HSE06 gives the V_Mo⁰ defect (next to 6 C) in CrMoCN [#164] (32-atom cell) an electronic DOS in a window of about ±0.4 eV centered on the Fermi energy of 0.207 states/eV per atom.